Simulation summary

Formula & Symmetry & System & Theory & Bulk modulus [GPa] \\
\hline
BPSe4 & I-4 & - & MACE-MPA-0 (machine-learned potential) & 27 \\
AlB2N2P & P3m1 & -1% biaxial strain in the (0001) plane & GGA-PBEsol & 212 \\